Computed values

| crystal | symmetry | method | bulk modulus [GPa] |
|---|---|---|---|
| Ti2NbAl9 | P-3m1 | PET-OMAD-S (machine-learned potential) | 104 |
| LuSbO4 | P2/c | MACE-MPA-0 (machine-learned potential) | 134 |